With r2SCAN meta-GGA, we obtain for LiPt2Sb [Fm-3m] a transport spin polarisation Pt (negative for minority spin) of 0.0 %, a min. plasma freq. over all directions of 6.47 eV, a largest principal value of the plasma frequency tensor of 6.47 eV, a resistivity–mean free path product of 9.1 10⁻¹⁶ Ω m², a best-axis ρλ product of 9.1 10⁻¹⁶ Ω m² and a resistivity–mean free path product along the least favorable axis of 9.1 10⁻¹⁶ Ω m².
Calculations on Ni2Si2Ti [I4/mmm] with r2SCAN meta-GGA yield a transport spin polarisation Pt (negative for minority spin) of -1 %, a min. plasma freq. over all directions of 3.86 eV, a largest principal value of the plasma frequency tensor of 5.55 eV, a resistivity–mean free path product of 10.1 10⁻¹⁶ Ω m², a best-axis ρλ product of 7.0 10⁻¹⁶ Ω m² and a resistivity–mean free path product along the least favorable axis of 12.9 10⁻¹⁶ Ω m².
Calculations on CuHPSr [P4/nmm] with r2SCAN meta-GGA yield a transport spin polarisation Pt (negative for minority spin) of 0.0 %, a min. plasma freq. over all directions of 1.10 eV, a largest principal value of the plasma frequency tensor of 4.35 eV, a resistivity–mean free path product of 18.7 10⁻¹⁶ Ω m², a best-axis ρλ product of 13.1 10⁻¹⁶ Ω m² and a resistivity–mean free path product along the least favorable axis of 138.4 10⁻¹⁶ Ω m².
Calculations on HTl6Y [P4/nmm] with r2SCAN+rVV10 yield a transport spin polarisation Pt (negative for minority spin) of 0.0 %, a Fermi velocity (RMS average) of 7.47 10⁵ m/s, a min. plasma freq. over all directions of 2.65 eV, a resistivity–mean free path product of 17.3 10⁻¹⁶ Ω m², a best-axis ρλ product of 13.1 10⁻¹⁶ Ω m² and a resistivity–mean free path product along the least favorable axis of 48.8 10⁻¹⁶ Ω m².
With r2SCAN+rVV10, we obtain for PdPt2Tl3 [Cmmm] a transport spin polarisation Pt (negative for minority spin) of 0.0 %, a Fermi velocity (RMS average) of 8.58 10⁵ m/s, a min. plasma freq. over all directions of 3.01 eV, a resistivity–mean free path product of 15.7 10⁻¹⁶ Ω m², a best-axis ρλ product of 6.9 10⁻¹⁶ Ω m² and a resistivity–mean free path product along the least favorable axis of 45.4 10⁻¹⁶ Ω m².
With r2SCAN meta-GGA, we obtain for SrPdBi [Pnma] a transport spin polarisation Pt (negative for minority spin) of 0.0 %, a min. plasma freq. over all directions of 2.48 eV, a largest principal value of the plasma frequency tensor of 3.94 eV, a resistivity–mean free path product of 22.0 10⁻¹⁶ Ω m², a best-axis ρλ product of 13.9 10⁻¹⁶ Ω m² and a resistivity–mean free path product along the least favorable axis of 34.9 10⁻¹⁶ Ω m².
With r2SCAN+rVV10, we obtain for InS4Ta2 [Pmm2] a transport spin polarisation Pt (negative for minority spin) of 0.0 %, a Fermi velocity (RMS average) of 3.36 10⁵ m/s, a min. plasma freq. over all directions of 0.86 eV, a resistivity–mean free path product of 36.5 10⁻¹⁶ Ω m², a best-axis ρλ product of 19.9 10⁻¹⁶ Ω m² and a resistivity–mean free path product along the least favorable axis of 163.0 10⁻¹⁶ Ω m².
With r2SCAN meta-GGA, we obtain for Pd2Y3 [R-3] a transport spin polarisation Pt (negative for minority spin) of 0.0 %, a min. plasma freq. over all directions of 1.72 eV, a largest principal value of the plasma frequency tensor of 2.08 eV, a resistivity–mean free path product of 28.0 10⁻¹⁶ Ω m², a best-axis ρλ product of 22.5 10⁻¹⁶ Ω m² and a resistivity–mean free path product along the least favorable axis of 31.9 10⁻¹⁶ Ω m².
Calculations on Pr3Sb5Ti [P6_3/mcm] with r2SCAN+rVV10 yield a transport spin polarisation Pt (negative for minority spin) of 0.0 %, a Fermi velocity (RMS average) of 5.44 10⁵ m/s, a min. plasma freq. over all directions of 2.07 eV, a resistivity–mean free path product of 30.8 10⁻¹⁶ Ω m², a best-axis ρλ product of 16.7 10⁻¹⁶ Ω m² and a resistivity–mean free path product along the least favorable axis of 53.3 10⁻¹⁶ Ω m².
With r2SCAN+rVV10, we obtain for OZr3 [R32] a transport spin polarisation Pt (negative for minority spin) of 0.0 %, a Fermi velocity (RMS average) of 2.41 10⁵ m/s, a min. plasma freq. over all directions of 1.40 eV, a resistivity–mean free path product of 42.7 10⁻¹⁶ Ω m², a best-axis ρλ product of 27.4 10⁻¹⁶ Ω m² and a resistivity–mean free path product along the least favorable axis of 59.4 10⁻¹⁶ Ω m².
With r2SCAN+rVV10, we obtain for Y2Tl [P63/mmc] a transport spin polarisation Pt (negative for minority spin) of 47 %, a Fermi velocity (RMS average) of 2.88 10⁵ m/s, a min. plasma freq. over all directions of 2.22 eV, a resistivity–mean free path product of 25.9 10⁻¹⁶ Ω m², a best-axis ρλ product of 20.0 10⁻¹⁶ Ω m² and a resistivity–mean free path product along the least favorable axis of 30.3 10⁻¹⁶ Ω m².
With r2SCAN+rVV10, we obtain for Ir2Lu2Si [Immm] a transport spin polarisation Pt (negative for minority spin) of 0.0 %, a Fermi velocity (RMS average) of 5.33 10⁵ m/s, a min. plasma freq. over all directions of 3.20 eV, a resistivity–mean free path product of 12.3 10⁻¹⁶ Ω m², a best-axis ρλ product of 6.8 10⁻¹⁶ Ω m² and a resistivity–mean free path product along the least favorable axis of 25.1 10⁻¹⁶ Ω m².
Calculations on PSiTl [P-3m1] with r2SCAN meta-GGA yield a transport spin polarisation Pt (negative for minority spin) of 0.0 %, a min. plasma freq. over all directions of 0.75 eV, a largest principal value of the plasma frequency tensor of 4.62 eV, a resistivity–mean free path product of 25.5 10⁻¹⁶ Ω m², a best-axis ρλ product of 17.4 10⁻¹⁶ Ω m² and a resistivity–mean free path product along the least favorable axis of 407.9 10⁻¹⁶ Ω m².
Calculations on AlNbTa6 [Pm-3] with r2SCAN meta-GGA yield a transport spin polarisation Pt (negative for minority spin) of 0.0 %, a min. plasma freq. over all directions of 3.02 eV, a largest principal value of the plasma frequency tensor of 3.02 eV, a resistivity–mean free path product of 16.9 10⁻¹⁶ Ω m², a best-axis ρλ product of 16.9 10⁻¹⁶ Ω m² and a resistivity–mean free path product along the least favorable axis of 16.9 10⁻¹⁶ Ω m².
With r2SCAN meta-GGA, we obtain for D1a MoNi4 a transport spin polarisation Pt (negative for minority spin) of 0.0 %, a min. plasma freq. over all directions of 2.94 eV, a largest principal value of the plasma frequency tensor of 3.77 eV, a resistivity–mean free path product of 11.0 10⁻¹⁶ Ω m², a best-axis ρλ product of 8.9 10⁻¹⁶ Ω m² and a resistivity–mean free path product along the least favorable axis of 12.5 10⁻¹⁶ Ω m².
With r2SCAN meta-GGA, we obtain for FeH2Hf2 [I4/mmm] a transport spin polarisation Pt (negative for minority spin) of 0.0 %, a min. plasma freq. over all directions of 1.84 eV, a largest principal value of the plasma frequency tensor of 4.31 eV, a resistivity–mean free path product of 16.4 10⁻¹⁶ Ω m², a best-axis ρλ product of 12.3 10⁻¹⁶ Ω m² and a resistivity–mean free path product along the least favorable axis of 50.4 10⁻¹⁶ Ω m².
With r2SCAN+rVV10, we obtain for CuLaSb2 [Cmcm] a transport spin polarisation Pt (negative for minority spin) of 0.0 %, a Fermi velocity (RMS average) of 8.26 10⁵ m/s, a min. plasma freq. over all directions of 0.96 eV, a resistivity–mean free path product of 23.5 10⁻¹⁶ Ω m², a best-axis ρλ product of 15.4 10⁻¹⁶ Ω m² and a resistivity–mean free path product along the least favorable axis of 262.0 10⁻¹⁶ Ω m².
With r2SCAN+rVV10, we obtain for KMo4S8 [P-1] a transport spin polarisation Pt (negative for minority spin) of 0.0 %, a Fermi velocity (RMS average) of 3.48 10⁵ m/s, a min. plasma freq. over all directions of 0.10 eV, a resistivity–mean free path product of 82.3 10⁻¹⁶ Ω m², a best-axis ρλ product of 28.7 10⁻¹⁶ Ω m² and a maximum Drude plasma frequency of 2.48 eV.
Calculations on As5Cd6Cs2 [Imm2] with r2SCAN meta-GGA yield a transport spin polarisation Pt (negative for minority spin) of 0.0 %, a min. plasma freq. over all directions of 0.17 eV, a largest principal value of the plasma frequency tensor of 4.01 eV, a resistivity–mean free path product of 56.1 10⁻¹⁶ Ω m², a best-axis ρλ product of 20.9 10⁻¹⁶ Ω m² and a Fermi velocity (RMS average) of 5.75 10⁵ m/s.
With r2SCAN meta-GGA, we obtain for GeSc4Sn2 [I-42d] a transport spin polarisation Pt (negative for minority spin) of 0.0 %, a min. plasma freq. over all directions of 0.80 eV, a largest principal value of the plasma frequency tensor of 0.84 eV, a resistivity–mean free path product of 175.4 10⁻¹⁶ Ω m², a best-axis ρλ product of 172.5 10⁻¹⁶ Ω m² and a resistivity–mean free path product along the least favorable axis of 181.3 10⁻¹⁶ Ω m².
Calculations on KO9W3 [P6/mmm] with r2SCAN meta-GGA yield a transport spin polarisation Pt (negative for minority spin) of 0.0 %, a min. plasma freq. over all directions of 2.84 eV, a largest principal value of the plasma frequency tensor of 4.73 eV, a resistivity–mean free path product of 31.5 10⁻¹⁶ Ω m², a best-axis ρλ product of 18.3 10⁻¹⁶ Ω m² and a resistivity–mean free path product along the least favorable axis of 49.2 10⁻¹⁶ Ω m².
Calculations on Nb2PTe2 [R-3m] with r2SCAN+rVV10 yield a transport spin polarisation Pt (negative for minority spin) of 0.0 %, a Fermi velocity (RMS average) of 5.07 10⁵ m/s, a min. plasma freq. over all directions of 1.26 eV, a resistivity–mean free path product of 21.9 10⁻¹⁶ Ω m², a best-axis ρλ product of 15.3 10⁻¹⁶ Ω m² and a resistivity–mean free path product along the least favorable axis of 170.3 10⁻¹⁶ Ω m².
Calculations on Nb4CuGe3 [I4/mcm] with r2SCAN meta-GGA yield a transport spin polarisation Pt (negative for minority spin) of 0.0 %, a min. plasma freq. over all directions of 2.48 eV, a largest principal value of the plasma frequency tensor of 3.12 eV, a resistivity–mean free path product of 23.5 10⁻¹⁶ Ω m², a best-axis ρλ product of 19.0 10⁻¹⁶ Ω m² and a resistivity–mean free path product along the least favorable axis of 26.6 10⁻¹⁶ Ω m².
With r2SCAN meta-GGA, we obtain for Nb4PdSn2Si [I4/mcm] a transport spin polarisation Pt (negative for minority spin) of 0.0 %, a min. plasma freq. over all directions of 1.57 eV, a largest principal value of the plasma frequency tensor of 2.46 eV, a resistivity–mean free path product of 33.8 10⁻¹⁶ Ω m², a best-axis ρλ product of 22.8 10⁻¹⁶ Ω m² and a resistivity–mean free path product along the least favorable axis of 44.6 10⁻¹⁶ Ω m².
With r2SCAN meta-GGA, we obtain for CaCu4Zn [P-6m2] a transport spin polarisation Pt (negative for minority spin) of 0.0 %, a min. plasma freq. over all directions of 5.43 eV, a largest principal value of the plasma frequency tensor of 8.43 eV, a resistivity–mean free path product of 10.3 10⁻¹⁶ Ω m², a best-axis ρλ product of 6.4 10⁻¹⁶ Ω m² and a resistivity–mean free path product along the least favorable axis of 14.9 10⁻¹⁶ Ω m².
Calculations on Cd5PtTh3 [P-6] with r2SCAN meta-GGA yield a transport spin polarisation Pt (negative for minority spin) of 0.0 %, a min. plasma freq. over all directions of 2.07 eV, a largest principal value of the plasma frequency tensor of 3.09 eV, a resistivity–mean free path product of 30.8 10⁻¹⁶ Ω m², a best-axis ρλ product of 19.3 10⁻¹⁶ Ω m² and a resistivity–mean free path product along the least favorable axis of 44.1 10⁻¹⁶ Ω m².
Calculations on CoIn5Y [P4/mmm] with r2SCAN meta-GGA yield a transport spin polarisation Pt (negative for minority spin) of 0.0 %.
With r2SCAN meta-GGA, we obtain for AcIrB [Cmce] a transport spin polarisation Pt (negative for minority spin) of 0.0 %, a min. plasma freq. over all directions of 1.89 eV, a largest principal value of the plasma frequency tensor of 2.34 eV, a resistivity–mean free path product of 38.4 10⁻¹⁶ Ω m², a best-axis ρλ product of 30.5 10⁻¹⁶ Ω m² and a resistivity–mean free path product along the least favorable axis of 46.6 10⁻¹⁶ Ω m².
With r2SCAN+rVV10, we obtain for Cs2Mo3S3 [P-6m2] a transport spin polarisation Pt (negative for minority spin) of 0.0 %, a Fermi velocity (RMS average) of 3.41 10⁵ m/s, a min. plasma freq. over all directions of 0.68 eV, a resistivity–mean free path product of 45.5 10⁻¹⁶ Ω m², a best-axis ρλ product of 18.7 10⁻¹⁶ Ω m² and a resistivity–mean free path product along the least favorable axis of 161.2 10⁻¹⁶ Ω m².
Calculations on Ag2Au2K3Se2 [P-3m1] with r2SCAN meta-GGA yield a transport spin polarisation Pt (negative for minority spin) of 0.0 %, a min. plasma freq. over all directions of 0.37 eV, a largest principal value of the plasma frequency tensor of 3.09 eV, a resistivity–mean free path product of 81.9 10⁻¹⁶ Ω m², a best-axis ρλ product of 55.4 10⁻¹⁶ Ω m² and a Fermi velocity vF of 10.52 10⁵ m/s.
Calculations on CoPZr [Pnma] with r2SCAN meta-GGA yield a transport spin polarisation Pt (negative for minority spin) of 0.0 %, a min. plasma freq. over all directions of 0.81 eV, a largest principal value of the plasma frequency tensor of 1.16 eV, a resistivity–mean free path product of 123.8 10⁻¹⁶ Ω m², a best-axis ρλ product of 91.7 10⁻¹⁶ Ω m² and a resistivity–mean free path product along the least favorable axis of 181.8 10⁻¹⁶ Ω m².
Calculations on AlMo2Ti [Fm-3m] with r2SCAN meta-GGA yield a transport spin polarisation Pt (negative for minority spin) of -4 %, a min. plasma freq. over all directions of 5.27 eV, a largest principal value of the plasma frequency tensor of 5.27 eV, a resistivity–mean free path product of 6.4 10⁻¹⁶ Ω m², a best-axis ρλ product of 6.4 10⁻¹⁶ Ω m² and a resistivity–mean free path product along the least favorable axis of 6.4 10⁻¹⁶ Ω m².